Computed values

We ran DFT-HSE06 on a (1 1 0)-oriented surface of calcium hydride (CaH₂) (Fm3̄m, No. 225) (17.1 Å thick film) and found that its valence band maximum below the vacuum level is 3.25 eV.